At the HSE12s level, a (100)-oriented Nb7Ru surface in I4/mmm, no. 139 (4.6 Å thick) shows a work function of 4.43 eV.